Computed values

Sc4SiTe3 (space group P2/c) / TM / density of states within about 0.4 eV of the Fermi energy 0.450 states/eV per atom
Cr2Ti (space group Fd-3m), sodium incorporated on the titanium sublattice (Na_Ti), 1-in-8 replacement / r²SCAN / density of states within about 0.4 eV of the Fermi energy 0.880 states/eV per atom
CaSn2, film with its surfaces parallel to the (10-10) planes, thickness ~12 Å, Ga replacing the outermost Sn atoms / HSEsol (remark: doubtful: this k-mesh is coarse for a metal) / WF 4.01 eV
N2SZr2 (space group P-3m1), (11-20) facet, 3.6-Å-thick slab / PBEsol / electron affinity (EA) 3.92 eV
CoPt2 (space group I41/amd), (001) facet, 11.4-Å-thick slab / HSE06 / WF 5.01 eV
Al4AsBiP2 (space group I-4) / HSE06 / arithmetic mean of the Voigt and Reuss shear moduli 42.42 GPa / Hill-averaged Young's modulus 106.6 GPa / alloy formation enthalpy from the I-42d parent compounds Al2PBi and Al2PAs 24.12 meV atom⁻¹ / Hill-averaged Poisson ratio 0.256 / longitudinal sound velocity vl (polycrystalline) 5.674 km/s / polycrystalline shear wave velocity 3.249 km/s
Cd2Hg3MgS8Zn2 (space group C2) / PET-OMAD-S (machine-learned potential) / polycrystalline shear wave velocity 1.893 km/s / ΘD (elastic) 222.6 K
AlIn4NAs3Sb (space group Cm) / PET-OMAD-S (machine-learned potential) / polycrystalline shear wave velocity 2.095 km/s / ΘD (elastic) 239.8 K
AlPd5Zn4 (space group P4/mmm) / HSE06 (remark: doubtful: it includes the strain energy of another functional's geometry) / heat of formation -0.79 eV atom⁻¹
GeS2Sc3 (space group P-3m1), (11-20) facet, 7.4-Å-thick slab / r²SCAN+SOC / theoretical band gap Eg 0.00 eV
Mo4NbRu2Ti (space group R-3m), (11-20) facet, 8.8-Å-thick slab / r²SCAN / surface formation energy 2.51 J/m2
KLiS (space group P4/nmm), (100) facet, 12.8-Å-thick slab / LDA / electron affinity (EA) 2.00 eV
Al2In3Sb5 (space group Cm), neutral vacancy on the aluminum sublattice (V_Al), 30-atom supercell / r²SCAN / theoretical largest eigenvalue gap in the neighborhood of the Fermi level 0.557 eV / theoretical energy gap between occupied and unoccupied states 0.000 eV
PtSe8SnTi2 (space group C2/m), two-dimensional structure, 2-layer / HISS / theoretical Eg (direct) 1.472 eV
Ca5O6Zn (space group C2/m), (010) facet, 14.9-Å-thick slab / LDA / electron affinity (EA) 1.61 eV
cubic calcium metasilicate perovskite, cobalt incorporated on the calcium sublattice (Co_Ca), 1-in-7 replacement / GAM / net spin magnetic moment per cell 3 μB / largest single-site spin moment (m_max) 2.594 μB
CaCoH6Li (space group F-43m), (110) facet, 4.7-Å-thick slab / LAK (remark: doubtful: it includes the strain energy of another functional's geometry) / surface formation energy 0.60 J/m2
Ti3PdAl2, (100) film, about 10 Å thick ({110} on the underlying tetragonal axes), with Ga for the outermost Al / PBEsol / WF 4.00 eV
RuSeTe (space group P21/c), (100) facet, 12.3-Å-thick slab / HSE06 / theoretical Eg (direct) 1.491 eV
Cd3Hg2S2Te3 (space group R3m), (11-20) surface, 8.8 Å film / PBEsol / valence band maximum below the vacuum level 5.31 eV
CoCuPt2, film with its surfaces parallel to the (110) planes, thickness ~8 Å, Ir replacing the outermost Co atoms / PBEsol / WF 5.47 eV
NbS2Se2Sn (space group C2/m), two-dimensional structure, 1L / PBEsol+DMFT / theoretical band gap Eg 0.00 eV
CrRu2Sn (space group Fm-3m) / PBEsol+DMFT (remark: not the ground state) / highest long-lived on-site d-electron moment in the paramagnetic (PM) phase 2.691 μB / largest instantaneous d-shell moment m_inst 3.075 μB
S4Se6Sn4Zr (space group P3m1), antimony incorporated on the selenium sublattice (Sb_Se) (site 4 of 6), 1-in-18 replacement / r²SCAN+D3(BJ)-ATM (remark: doubtful: the moment doesn't fit the electron count, so bands are partly filled on this k-mesh) / net spin magnetic moment per cell 0.750 μB / largest single-site spin moment (m_max) 0.175 μB
chalcopyrite silver aluminum sulfide (space group I-42d), tin incorporated on the silver sublattice (Sn_Ag), 1-in-8 replacement / LDA (remark: doubtful: it includes the strain energy of another functional's geometry) / energy of substitution 2.27 eV
LaSSeTl (space group R3m) / PBEsol / B0 41 GPa
AlAu (space group P63/mcm) / MACE-MPA-0 (machine-learned potential) / cell volume per atom 19.2 Å³ per atom
Cr2Hf2N5Nb (space group R3m), carbon incorporated on the nitrogen sublattice (C_N) (next to 3 Hf and 3 Nb), 1-in-20 replacement / PBEsol / density of states within about 0.4 eV of the Fermi energy 0.401 states/eV per atom / near-EF spin polarization 14.02 % / net spin magnetic moment per cell 18.2 μB / largest single-site spin moment (m_max) 2.139 μB
YSc2Te4 (space group C2/m), (001) surface, 6.4 Å film / HSE03 / density of states within about 0.2 eV of the Fermi energy 0.432 states/eV per atom
AsGa2InN2 (space group Imm2), (010) facet, 7.3-Å-thick slab / r²SCAN / mean nearest-neighbour distance 2.065 Å / separation of the film's two opposite outermost atomic planes 6.056 Å / shortest interatomic distance 1.909 Å
AgInPd5Sb (space group I4mm) / PET-OMAD-S (machine-learned potential) (remark: doubtful: the cell and its end members may not have kept one structure) / alloy formation enthalpy from the I4/mmm parent compounds Ag6InSb and Pd6InSb -55.11 meV atom⁻¹
BaRhPd2Ga4 (space group R-3m) / MACE-MPA-0 (machine-learned potential) / arithmetic mean of the Voigt and Reuss shear moduli 28.27 GPa / Hill-averaged Young's modulus 74.00 GPa / elastic modulus C11 125.1 GPa / elastic modulus C12 61.76 GPa / elastic modulus C13 40.53 GPa / elastic modulus C33 74.29 GPa